crystal  space group  case  theory  remark  result
orthorhombic VRuRhIr  No. 47  193Ir Mössbauer spectrum  r2SCAN meta-GGA  -  quadrupole splitting (Ir) -0.51 mm/s; field gradient Vzz (Ir) -3.32 ×10²¹ V/m²; field gradient's asymmetry (Ir) 0.13
double perovskite Ba2MgWO6  -  H_i defect, growth conditions giving the lowest defect formation energy  r²SCAN with HSE06 band edges  further charges may be stable  formation energy with Fermi level in mid gap 0.57 eV
cubic Cs2NiF6  No. 225  p-type transport  HSE06 with spin–orbit coupling  The holes are so heavy that they may hop rather than move in bands, which the calculation assumes  Seebeck coefficient at 900 K (doping 1e+18 per cm³) 902 μV/K; Seebeck coefficient at 900 K (doping 1e+19 per cm³) 704 μV/K; Seebeck coefficient at 900 K (doping 1e+20 per cm³) 506 μV/K; Seebeck coefficient at 900 K (doping 1e+21 per cm³) 310 μV/K
RbMnH3  P63/mmc  -  r²SCAN with spin–orbit coupling  -  magnetic anisotropy constant -0.080 MJ/m³; magnetic anisotropy energy -0.041 meV per magnetic atom
tetragonal Ta3Ru5B2  No. 127  p-type transport  r²SCAN with spin–orbit coupling  The undoped crystal's own electrons and holes change the coefficient by 10 μV/K or more up to 10²¹ per cm³ at 300 K, up to 10²¹ at 600 K and up to 10²¹ at 900 K, and the second set's often at heavier doping and lower temperature too. Those values, of which some even have their sign reversed, hang on the overlap, and on giving electrons and holes the same relaxation time. r2SCAN can close a real gap. HSE06 gives these bands no gap  Seebeck coefficient at 900 K (doping 1e+18 per cm³) -8 μV/K; Seebeck coefficient at 900 K (doping 1e+19 per cm³) -8 μV/K
RhAuSb6  C2/m  197Au Mössbauer spectrum  r²SCAN+rVV10  -  quadrupole splitting (Au) 0.23 mm/s; field gradient Vzz (Au) 2.10 ×10²¹ V/m²; field gradient's asymmetry (Au) 0.46
monoclinic PdCrSe4  No. 12  -  r²SCAN with spin–orbit coupling  -  magnetic anisotropy constant 0.87 MJ/m³; magnetic anisotropy energy 0.66 meV per magnetic atom
monoclinic Cr3NiAs4  No. 10  -  r²SCAN with spin–orbit coupling  -  magnetic anisotropy constant 0.078 MJ/m³; magnetic anisotropy energy 0.016 meV per magnetic atom
tetragonal AlInAs2 (001) [zincblende (100)] covered by chalcopyrite MgGeP2 (001)  -  -  r²SCAN+rVV10  not checked against measurements  conduction offset (film less substrate) 0.08 eV
YTiCo2  P4/mmm  -  r²SCAN with spin–orbit coupling  -  orbital moments (spins along c, Y) -0.009 μB; orbital moments (spins along a, Y) -0.008 μB
tetragonal MnPt6Al  No. 123  -  r²SCAN with spin–orbit coupling  -  magnetic anisotropy constant -0.33 MJ/m³; magnetic anisotropy energy -0.25 meV per magnetic atom
tetragonal CdPa4O10  No. 87  -  HSE06 hybrid DFT  -  theoretical least direct gap 0.33 eV
BiCdIrO6  P-31c  193Ir Mössbauer spectrum  r2SCAN meta-GGA  -  quadrupole splitting (Ir) 0.69 mm/s; field gradient Vzz (Ir) 4.47 ×10²¹ V/m²; field gradient's asymmetry (Ir) 0.00
monoclinic Ca2Ir2Si2B  No. 12  193Ir Mössbauer spectrum  r2SCAN meta-GGA  -  quadrupole splitting (Ir) 1.10 mm/s; field gradient Vzz (Ir) 6.29 ×10²¹ V/m²; field gradient's asymmetry (Ir) 0.95
monoclinic Mo2Ni5Pt2  No. 12  -  r2SCAN meta-GGA  -  field gradient Vzz (Pt) 9.03 ×10²¹ V/m²; field gradient's asymmetry (Pt) 0.24
cubic Ti3InN  No. 221  -  r2SCAN meta-GGA  With all its spins parallel, the crystal lies 8.0 meV per spin above this order in r2SCAN, which is far more than in the model. So its spins don't follow the model, and none of these values can be relied on  Curie Weiss temperature 103 K
monoclinic InGa2N3  No. 9  -  r2SCAN meta-GGA  -  powder d 2.96 pm/V; largest d with pump and harmonic polarised alike 4.61 pm/V; Miller ratio 0.019 pm/V
orthorhombic TiMn5Co6  No. 71  -  r²SCAN with spin–orbit coupling  -  magnetic anisotropy constant 0.018 MJ/m³; magnetic anisotropy energy 0.0014 meV per magnetic atom
monoclinic Cu2SiS3  Cc  -  r2SCAN meta-GGA  -  hole polaron mass 0.94 m_e
orthorhombic Lu2WO6  No. 19  W_Lu defect, Wyckoff 4a (0.01, 0.1, 0.47), at the chemical potential limit that most favors the defect  r²SCAN with HSE06 band edges  further charges may be stable  formation energy with Fermi level at valence band top (charge -3) 15.18 eV
rhombohedral Sb2Se3  -  p-type transport  r²SCAN with spin–orbit coupling  The undoped crystal's own electrons and holes change the coefficient by 10 μV/K or more up to 10¹⁸ per cm³ at 300 K, up to 10¹⁹ at 600 K and up to 10²⁰ at 900 K, and the second set's often at heavier doping and lower temperature too. Those values hang on the gap, and on giving electrons and holes the same relaxation time. r2SCAN usually makes a gap too narrow. HSE06 gives these bands a gap of 0.19 eV  Seebeck coefficient at 300 K (doping 1e+21 per cm³) 42 μV/K
tetragonal Sr2IrPt3As4  No. 115  -  r2SCAN meta-GGA  -  quadrupole coupling size (Ir) 159 MHz; highest NQR line (Ir) 79.6 MHz
monoclinic InIrBr6  No. 5  -  r²SCAN+rVV10  -  field gradient Vzz (Ir) -1.37 ×10²¹ V/m²; field gradient's asymmetry (Ir) 0.78
FeCoIr2  P4/mmm  193Ir Mössbauer spectrum  r2SCAN meta-GGA  -  quadrupole splitting (Ir) 1.68 mm/s; field gradient Vzz (Ir) 10.7 ×10²¹ V/m²; field gradient's asymmetry (Ir) 0.30